First-principles data

Within HSE06@PBE, MgCd₄ZnSe₆ [No. 6] is found to have a calculated bandgap energy of 1.8 eV.

Within SCAN, NbSSe [No. 186] is found to have a calculated bandgap energy of 0.0 eV.